PtCu2Al (F-43m), (110) surface, 6.3 Å thick by r2SCAN → computed band gap 0.0 eV
Ir5Pt (Cmmm), (010) surface, 5.8 Å thick by r2SCAN → electronic density of states near the Fermi level (within about 0.2 eV) 1.281 states/eV per atom
MgLa2RhO6 (P21/c), (010) surface, 8.4 Å film by PBEsol+DMFT → largest screened d-shell local moment in the paramagnetic phase 0.765 μ_B, largest instantaneous d-electron local moment 1.391 μ_B
Mg5InY8Ga2 (P4/mmm), intermediate pair by HSE06 (remark: doubtful: it includes the strain energy of another functional's geometry) → pair interaction energy (negative = attractive) 0.050 eV
V2CuAl (P4/mmm), neutral aluminum on the copper site (Al_Cu), 32-atom cell, μ_i = μ_i(pure element) by r2SCAN → defect formation energy -0.5 eV
IrPdGe2 (Pmn2_1) by r2SCAN+SOC → average volume per atom 16 A^3/atom
Mg3YZn3 (P6_3/m), (0001) surface, 11.4 Å thick by N12-SX → electronic density of states near the Fermi level (within about 0.2 eV) 0.406 states/eV per atom
Co5CuAl6 (Cmmm) by EAM (force field) → average volume per atom 13 A^3/atom
NbRhNi2 (P4/mmm) by HISS → average volume per atom 13 A^3/atom
BaSnCuSe3 (P2_1/m), (001) surface, 8.6 Å thick by HSE06 (remark: doubtful: this k-mesh is coarse for a metal) → work function φ 5.0 eV
Ba2CuO3 (Immm), copper-site rhenium (Re_Cu), 1-in-5 replacement by r2SCAN+D3(BJ)-ATM (remark: doubtful: it includes the strain energy of another functional's geometry) → substitutional energy -0.8 eV
TaMoSe4 (Pm), sheet, 3 layers by r2SCAN+D3(BJ) → electronic density of states near the Fermi level (within about 0.2 eV) 0.490 states/eV per atom
B5P2AsSb2 (C2), (100) surface, 11.5 Å thick by HSE06 → computed lowest direct band-gap energy E_dir 0.846 eV
CuAlTiS4 (Imma), neutral titanium on the aluminum site (Ti_Al), simulation box of 28 atoms by PBEsol+DMFT → largest screened d-shell local moment in the paramagnetic phase 0.186 μ_B, largest instantaneous d-electron local moment 1.462 μ_B
Zr3TaTe8 (R-3m), neutral zirconium-site vacancy (V_Zr), 24-atom cell, μ_i = μ_i(pure element) by optB88-vdW (remark: doubtful: it includes the strain energy of another functional's geometry) → defect formation energy 4.0 eV
Ta2Nb2CrN5 (I4mm), (110) surface, 4.3 Å film by HSE06 (remark: not the ground state) → net magnetic moment μ 0.3 μ_B/atom